Task: estimate the a learned potential result for Cu2LiO4Tm [P-1].
Answer: height above the crystal of the lowest other structure that a search finds, as a learned potential alone relaxes both -11 meV per atom